Computed values

crystal; system; functional; remark; result
clean (111) facet of Pt; "reaction AcOH → C2H3O2* + H* (by C-H scission; AcOH = acetic acid), 1.07 nm² cell, gas at 10 Pa"; transition-state theory on r2SCAN+rVV10; "this method missed its lab check on sticking probabilities; its electronic state is in doubt; with estimated vibrations"; "log10 of the prefactor of the reaction from the adsorbed state in s⁻¹ (250 °C) 12.4; log10 of the rate constant of the reaction from the adsorbed state in s⁻¹ (250 °C) 3.7"
added La atom in a-SiN:H (H content 20 at.%); mean over cells' lowest sites; r2SCAN; "not checked against measurements; the glass is a bond-switching model; the guest binds to a flaw of the glass in some cells"; transition level above valence band (+3/+1) 0.75 eV
surface reaction Si₂Cl₆(a) → SiCl₂SiCl₃(a) + Cl(a) on the Si termination of hexagonal MoSi₂(101̄1); -; harmonic transition-state theory on optB88-vdW//rev-vdW-DF2; the same calculation in rev-vdW-DF2 missed its lab check on barriers; "log10 of the forward rate constant in s⁻¹ (200 °C) 4.7; log10 of the forward rate constant in s⁻¹ (300 °C) 6.0; log10 of the forward rate constant in s⁻¹ (400 °C) 6.9; log10 of the backward rate constant in s⁻¹ (300 °C, per site at unit coverages) -0.7; log10 of the reaction probability per collision from the gas (300 °C) -5.0"
NH* + O* → OH* + N* step on the Si-terminated (101̄2) facet of NbSi₂; -; optB88-vdW//rev-vdW-DF2; "the same calculation in rev-vdW-DF2 missed its lab check; the surface itself rearranges"; activation barrier from the separately adsorbed reactants 1.20 eV
*AlBr₂Cl → *AlBr₂ + *Cl on Al₃Ta(110) (Al-terminated); -; r2SCAN+rVV10//rev-vdW-DF2; "the same calculation in rev-vdW-DF2 missed its lab check; no saddle was found on the path; the top lies below the separated reactants or products"; "energy of the proposed path's top above the adsorbed reactant 0.39 eV; energy of the proposed path's top relative to the gas-phase reactant -2.13 eV"
clean (110) facet of Mo; tetrakis(dimethylamido)molybdenum adsorbed, 1.12 nm² cell, gas at 10 Pa; transition-state theory on r2SCAN+rVV10; the adsorbed molecule has a nearly broken bond; log10 of the equilibrium fractional coverage by the intact molecule, ignoring reactions (250 °C) 0.0
one Sb atom on free-standing graphene with a six-atom hole (one ring) whose 6 rim atoms each carry one H; -; HSE06+rVV10 on r2SCAN+rVV10 geometries; the same calculation in r2SCAN+rVV10 missed its lab check; "binding energy (at its deepest site, against the free atom, positive if bound) 0.25 eV; energy relative to the free atom (at the transition state for passing through) 1.37 eV; energy relative to an adatom on the pristine sheet (at its deepest site) -0.06 eV; energy relative to an adatom on the pristine sheet (at the transition state for passing through) 1.56 eV"
gaseous Mn(OAc); name: (acetato)manganese; ωB97X-D3(BJ); -; "Hirshfeld charge on the Mn atom 0.33 e; Hirshfeld charge on the acetato ligand -0.33 e; Hirshfeld spin population on the Mn atom 5.79; Hirshfeld spin population on the acetato ligand 0.21"